DFT results

| formula | symmetry | system | method | ⁷Li Fermi contact coupling A_iso [MHz] | dipolar HFCC A_dip of ⁷Li (A∥ = A_iso + 2A_dip) [MHz] | C_Q(⁷Li) [MHz] | spin density integrated over the atom's Voronoi cell [electrons] |
|---|---|---|---|---|---|---|---|
| wurtzite GaN | P63mc | Li on Ga's site next to Mn on Ga's site, charge -2, spin 2, about Cs symmetry, nucleus: Li with 4 N at 2.02 to 2.16 Å, part of the defect, 3.07 Å from the atom with the most spin | r2SCAN on HSE06 geometries | 0.13 | 1.01 | -0.10 | 0.000 |